arsenopyrite-type FeSbS was studied in DFT-PBEsol (remark: without LO-TO splitting), where its highest-frequency Γ mode without LO–TO splitting equals 429 1/cm.
Bi2SnSe2Te2 in R3m, no. 160 ((0001) in-plane biaxial strain of -1.6%) was studied in rVV10 (remark: without LO-TO splitting), where its highest-frequency Γ mode without LO–TO splitting equals 160 1/cm.
Within DFT-PBEsol, PtWNb6 in I4/mmm, no. 139 is found to have a N(E) within ~0.2 eV of E_F of 0.759 states/eV per atom, a Hill-averaged shear modulus G_H of 71.72 GPa, a Hill Young's modulus E_H of 193.7 GPa, an elastic constant C11 of 320.7 GPa, an elastic constant C12 of 170.2 GPa and an elastic constant C13 of 159.8 GPa.
Ga3CuP2S2 in P-4m2, no. 115 was studied in DFT-PBEsol (remark: doubtful), where its mean high-frequency relative permittivity equals 10.01, its κ_l,avg (300 K) equals 18.03 W/(m K), its lattice thermal conductivity perpendicular to the c axis at room temperature equals 20.20 W/(m K), its c-axis lattice thermal conductivity at room temperature equals 13.70 W/(m K), its mean phonon thermal conductivity κ_ph at room temperature, excluding phonon-isotope scattering equals 18.37 W/(m K) and its long-wavelength refractive index n_∞ averaged over polarisation directions equals 3.164.
Within DFT-HSE06, MnSr2SO6 in Fm-3m, no. 225 (remark: not the ground state) is found to have a magnetization M of 0.50 μB per atom.
Within PET-OMat-S (machine-learned potential), ScInN2 in C2/m is found to have a lowest q = 0 optical phonon frequency ν_opt (minus sign if imaginary) of 119.7 1/cm.
Within PET-MAD-S 1.6 (machine-learned potential), Ga5N2As3 in R3m is found to have a lowest q = 0 optical phonon frequency ν_opt (minus sign if imaginary) of 49.94 1/cm.
TaTlSrBaO6 in F-43m, no. 216 was studied in r²SCAN+D3(BJ)-ATM, where its electron band mass equals 0.36 m_0.
TiSiC2 in P-4m2 was studied in DFT-PBEsol, where its computed energy gap equals 0.36 eV.
Within DFT-PBEsol, GeS2 in I-42d, no. 122 (+3% (001) biaxial strain, out-of-plane dimension fixed) is found to have an E_strain of 3.413 meV atom⁻¹ and an average in-plane stress (tensile positive) of 1.036 GPa.
InKRb2Br4 in P2/m, no. 10 was studied in DFT-HSE06, where its computed energy gap equals 3.93 eV.
ZnMgO2 in Pmmn, no. 59 (under 12 GPa pressure) was studied in PET-OMat-S (machine-learned potential), where its mean atomic volume equals 9.3 Å3/atom.
Within HSE06+D3(BJ), Sn4Al2O11 in P-1, no. 2 is found to have a lowest q = 0 optical phonon frequency ν_opt (minus sign if imaginary) of 76.43 1/cm.
Within PET-OMat-S (machine-learned potential), CsCl-type CoSi in Pm-3m, no. 221 ((001) in-plane biaxial strain of -2.25%) is found to have an E_strain of 0.004 meV atom⁻¹ and an average in-plane stress (tensile positive) of 0.164 GPa.
Within DFT-r2SCAN, Ti2NbSiC4 in P3m1, no. 156 (remark: without LO-TO splitting) is found to have a highest-frequency Γ mode without LO–TO splitting of 762 1/cm.
Y2HfO5 in Cmcm was studied in DFT-PBEsol (remark: without LO-TO splitting), where its highest-frequency Γ mode without LO–TO splitting equals 706 1/cm.
In2CdSe2Te2 in C2, no. 5 was studied in DFT-HSE06, where its computed energy gap equals 1.55 eV.
Within DFT-PBEsol, Al5P3Sb2 in R3m, no. 160 (remark: without LO-TO splitting) is found to have a highest-frequency Γ mode without LO–TO splitting of 445 1/cm.
Within DFT-PBEsol, Ag3NaRb2Cs2S4 in Fmm2, no. 42 (remark: doubtful) is found to have a total (electronic + ionic) dielectric constant of 12.4.
Y2GeS in R-3m was studied in HISS, where its N(E) within ~0.4 eV of E_F equals 0.155 states/eV per atom.
MgCaSeS in Amm2, no. 38 (-3.6% [010] uniaxial strain, lateral dimensions fixed) was studied in DFT-HSE06 (remark: without LO-TO splitting), where its highest-frequency Γ mode without LO–TO splitting equals 374 1/cm.
Within DFT-PBEsol, In3LuO4F4 in P1, no. 1 is found to have a Hill-averaged shear modulus G_H of 38.98 GPa, a Hill Young's modulus E_H of 105.6 GPa, a highest zone-center phonon frequency of the computed cell of 615.4 1/cm, an enthalpy of mixing ΔH_mix from the P21/c end members InOF and LuOF of 11.95 meV atom⁻¹, a ν_VRH of 0.355 and a longitudinal sound velocity v_l (polycrystalline) of 4.934 km s⁻¹.
Sn3Ge5 in Cm, no. 8 was studied in PET-MAD-S 1.6 (machine-learned potential), where its mean atomic volume equals 27.6 Å3/atom.
AgY2Cd in P4/mmm, no. 123 ((001) in-plane biaxial strain of +2.4%) was studied in DFT-r2SCAN, where its lowest q = 0 optical phonon frequency ν_opt (minus sign if imaginary) equals 71.66 1/cm.